Formula, Symmetry, Theory, Result
Rb3SrNi2F9, P-3m1, r2SCAN+U shifted to the HSE06 gap, refractive index n (λ → ∞) 1.50; optical permittivity ε_opt 2.25; index of refraction at 589 nm 1.51; long-wavelength refractive-index anisotropy 0.003; optical anisotropy Δn (589 nm) 0.003; Abbe's number 83
K₂SnF₈, C2/m, r2SCAN shifted to the HSE06 gap, refractive index n (λ → ∞) 1.37; optical permittivity ε_opt 1.89; index of refraction at 589 nm 1.38; long-wavelength refractive-index anisotropy 0.092; optical anisotropy Δn (589 nm) 0.099; Abbe's number 78
Ba2TeS, P63/mmc, r2SCAN+rVV10 shifted to the HSE06 gap, refractive index n (λ → ∞) 2.24; optical permittivity ε_opt 5.02; index of refraction at 589 nm 2.40; long-wavelength refractive-index anisotropy 0.030; optical anisotropy Δn (589 nm) 0.009; lowest photon energy with direct absorption coefficient α_dir ≥ 1 μm⁻¹ 2.70 eV
K₂CdGeTe₄, I4̄2m, r2SCAN+rVV10 shifted to the HSE06 gap, refractive index n (λ → ∞) 2.68; optical permittivity ε_opt 7.17; index of refraction at 589 nm 3.21; long-wavelength refractive-index anisotropy 0.305; optical anisotropy Δn (589 nm) 0.450; lowest photon energy with direct absorption coefficient α_dir ≥ 1 μm⁻¹ 1.88 eV
NaAc2InTe4, P2/m, r2SCAN+rVV10 shifted to the HSE06 gap, refractive index n (λ → ∞) 2.75; optical permittivity ε_opt 7.57; index of refraction at 589 nm 3.19; long-wavelength refractive-index anisotropy 0.052; optical anisotropy Δn (589 nm) 0.060; lowest photon energy with direct absorption coefficient α_dir ≥ 1 μm⁻¹ 2.02 eV
NdCuW2O8, P-1, r2SCAN shifted to the HSE06 gap, refractive index n (λ → ∞) 2.18; optical permittivity ε_opt 4.76; index of refraction at 589 nm 2.30; long-wavelength refractive-index anisotropy 0.259; optical anisotropy Δn (589 nm) 0.356; lowest photon energy with direct absorption coefficient α_dir ≥ 1 μm⁻¹ 2.74 eV
NaSbSeS, R3m, r2SCAN shifted to the HSE06 gap, refractive index n (λ → ∞) 3.23; optical permittivity ε_opt 10.4; index of refraction at 589 nm 4.06; long-wavelength refractive-index anisotropy 0.361; optical anisotropy Δn (589 nm) 0.979; lowest photon energy with direct absorption coefficient α_dir ≥ 1 μm⁻¹ 1.87 eV
LiScNiSn, F4̄3m, r2SCAN shifted to the HSE06 gap, refractive index n (λ → ∞) 4.44; optical permittivity ε_opt 19.7; index of refraction at 589 nm 4.87; lowest photon energy with direct absorption coefficient α_dir ≥ 1 μm⁻¹ 1.13 eV; calculated offset of the absorption onset above the band gap 0.52 eV; lowest photon energy with direct absorption coefficient α_dir ≥ 10 μm⁻¹ 1.17 eV
Ba₃PbO₄, C2/m, r2SCAN shifted to the HSE06 gap with spin–orbit coupling, refractive index n (λ → ∞) 2.11; optical permittivity ε_opt 4.44; index of refraction at 589 nm 2.19; long-wavelength refractive-index anisotropy 0.036; optical anisotropy Δn (589 nm) 0.044; Abbe's number 16
YBi₂ScO₆, R3, r2SCAN shifted to the HSE06 gap, refractive index n (λ → ∞) 2.23; optical permittivity ε_opt 4.98; index of refraction at 589 nm 2.31; long-wavelength refractive-index anisotropy 0.036; optical anisotropy Δn (589 nm) 0.045; Abbe's number 22
Bi₃AuO₆, Cmc2₁, r2SCAN shifted to the HSE06 gap, refractive index n (λ → ∞) 2.38; optical permittivity ε_opt 5.67; index of refraction at 589 nm 2.50; long-wavelength refractive-index anisotropy 0.201; optical anisotropy Δn (589 nm) 0.261; Abbe's number 13
K₂Ca₃Si₃O₁₀, P1̄, r2SCAN shifted to the HSE06 gap, refractive index n (λ → ∞) 1.64; optical permittivity ε_opt 2.68; index of refraction at 589 nm 1.65; long-wavelength refractive-index anisotropy 0.010; optical anisotropy Δn (589 nm) 0.010; Abbe's number 65